La2PdNiCu [#11], (010) surface, film thickness 4.1 Å | HSE06 | DOS near E_F (about ±0.2 eV) 0.736 states/eV per atom
Ba2AgSi [#160], (11-20) surface, film thickness 4.6 Å | HSEsol (remark: doubtful) | DOS near E_F (about ±0.2 eV) 0.545 states/eV per atom
WSnS4 [#8], freestanding sheet, 3-layer | LDA | DOS near E_F (about ±0.2 eV) 0.342 states/eV per atom
RuGeSi [#129], (001) surface, film thickness 10.7 Å | LDA (remark: doubtful) | DOS near E_F (about ±0.2 eV) 0.328 states/eV per atom